Computed values

* tetragonal Y$_2$PCl$_3$ (space group P4/mmm): PBEsol a-axis lattice constant 5.464 Å, length of lattice vector c 5.223 Å, crystallographic density D$_x$ 3.356 g/cm³, mean nearest-neighbour (NN) spacing 2.652 Å, shortest center-to-vertex distance in the Cl coordination polyhedron 2.612 Å, d$_{max}$ from Cl to its first coordination shell 2.732 Å
* orthorhombic W$_2$MoO$_9$ (space group Cmmm): PBEsol a-axis lattice constant 7.407 Å, lattice parameter b 12.80 Å, length of lattice vector c 3.803 Å, crystallographic density D$_x$ 5.598 g/cm³, mean nearest-neighbour (NN) spacing 1.901 Å, shortest center-to-vertex distance in the O coordination polyhedron 1.897 Å
* fcc Ir: r2SCAN a-axis lattice constant 3.853 Å, crystallographic density D$_x$ 22.31 g/cm³, mean nearest-neighbour (NN) spacing 2.725 Å, shortest center-to-vertex distance in the Ir coordination polyhedron 2.725 Å, d$_{max}$ from Ir to its first coordination shell 2.725 Å; vs experimental value: a = 3.84 Å, density = 22.4 g/cm³ (298 K, rounded value)
* TbV2Ir3 (space group Imma): PBE a-axis lattice constant 7.679 Å, lattice parameter b 9.508 Å, length of lattice vector c 5.617 Å
* tetragonal La$_2$ScAlO$_6$ (space group P4/mmm): PBEsol a-axis lattice constant 5.482 Å, length of lattice vector c 3.942 Å, crystallographic density D$_x$ 6.248 g/cm³, mean nearest-neighbour (NN) spacing 2.065 Å
* hexagonal ordered Sn$_{0.5}$Ge$_{0.5}$ (space group P$\bar{6}$m2), +3% equibiaxial strain in (11$\bar{2}$0): PBEsol a-axis lattice constant 4.386 Å, length of lattice vector c 7.318 Å, crystallographic density D$_x$ 5.336 g/cm³, mean nearest-neighbour (NN) spacing 2.595 Å, shortest center-to-vertex distance in the Sn coordination polyhedron 2.668 Å, d$_{max}$ from Sn to its first coordination shell 2.907 Å
* PdNiGe2 (space group P21/m), +1% biaxial strain in the (001) plane: PBEsol a-axis lattice constant 5.615 Å, lattice parameter b 3.521 Å, length of lattice vector c 5.917 Å, crystallographic density D$_x$ 8.812 g/cm³, mean nearest-neighbour (NN) spacing 2.394 Å, shortest center-to-vertex distance in the Ni coordination polyhedron 2.331 Å
* trigonal AuIn (space group P$\bar{3}$m1): r2SCAN a-axis lattice constant 3.746 Å, length of lattice vector c 7.757 Å, crystallographic density D$_x$ 10.99 g/cm³, mean nearest-neighbour (NN) spacing 2.779 Å
* Si (space group Ia-3): PBE a-axis lattice constant 6.662 Å, crystallographic density D$_x$ 2.523 g/cm³, mean nearest-neighbour (NN) spacing 2.335 Å, shortest center-to-vertex distance in the Si coordination polyhedron 2.335 Å, d$_{max}$ from Si to its first coordination shell 2.398 Å; vs experimental value: a = 6.64 Å (BC8, phase formed at high pressure), density = 2.559 g/cm³ (Si-III (gamma), cubic, metastable, after pressure release)
* W2Se3Te (space group P3m1), +3% biaxial strain in the (0001) plane: rev-vdW-DF2 a-axis lattice constant 3.460 Å, length of lattice vector c 13.17 Å, crystallographic density D$_x$ 8.907 g/cm³, mean nearest-neighbour (NN) spacing 2.602 Å, shortest center-to-vertex distance in the Te coordination polyhedron 2.732 Å, d$_{max}$ from Te to its first coordination shell 2.732 Å
* orthorhombic ordered W$_{0.25}$Mo$_{0.75}$S$_2$ (space group Pmm2), +0.8% equibiaxial strain in (001): PBE+D3(BJ) a-axis lattice constant 3.175 Å, lattice parameter b 12.18 Å, length of lattice vector c 5.444 Å, crystallographic density D$_x$ 5.742 g/cm³, mean nearest-neighbour (NN) spacing 2.399 Å, shortest center-to-vertex distance in the Mo coordination polyhedron 2.397 Å
* orthorhombic ordered AuGa$_{0.5}$Al$_{1.5}$ (space group Pmmm), under 3 GPa: PBE a-axis lattice constant 3.651 Å, lattice parameter b 3.969 Å, length of lattice vector c 7.745 Å, crystallographic density D$_x$ 8.057 g/cm³, mean nearest-neighbour (NN) spacing 2.671 Å